At the r2SCAN+rVV10 level, orthorhombic LiTb2Ir2 in Immm, #71 shows a theoretical density of 12.06 g/cm3, a formation energy ΔE_cp relative to the most competing phases of -1 meV per atom and a DOS at the Fermi level of 0.37 per eV per atom.
At the DFT (r2SCAN) level, tetragonal Ta9Fe21Al10 in P4/mmm, #123 shows a theoretical density of 10.11 g/cm3, a formation energy ΔE_cp relative to the most competing phases of 25 meV per atom, a crystal binding energy relative to isolated atoms of 5.39 eV per atom and a DOS at the Fermi level of 0.16 per eV per atom.
According to r2SCAN+rVV10, orthorhombic Cs4Cd2GeSiTe8 in Pca21, #29 has a theoretical density of 4.94 g/cm3, a formation energy ΔE_cp relative to the most competing phases of 27 meV per atom and a crystal binding energy relative to isolated atoms of 2.91 eV per atom.
According to DFT (r2SCAN), NbW3 in Immm has a theoretical density of 16.38 g/cm3, a formation energy ΔE_cp relative to the most competing phases of 11 meV per atom, a crystal binding energy relative to isolated atoms of 7.64 eV per atom and a DOS at the Fermi level of 0.38 per eV per atom.
At the DFT (r2SCAN) level, trigonal NaErF4 in P3, #143 shows a theoretical density of 6.34 g/cm3 and a formation energy ΔE_cp relative to the most competing phases of -41 meV per atom.
At the DFT (r2SCAN) level, trigonal Fe2N in P-3m1, #164 shows a theoretical density of 6.81 g/cm3, a formation energy ΔE_cp relative to the most competing phases of 41 meV per atom and a DOS at the Fermi level of 0.32 per eV per atom. When Fe2N (phase not stated) is measured, the density is 7.08 g/cm³ (X-ray density).
According to DFT (r2SCAN), rhombohedral Lu2PtTe in R-3m, #166 has a theoretical density of 10.82 g/cm3, a formation energy ΔE_cp relative to the most competing phases of 55 meV per atom, a crystal binding energy relative to isolated atoms of 5.47 eV per atom and a DOS at the Fermi level of 0.51 per eV per atom.
According to r2SCAN+rVV10, tetragonal BaSrIn4I8 in I-4, #82 has a theoretical density of 5.16 g/cm3 and a crystal binding energy relative to isolated atoms of 3.01 eV per atom.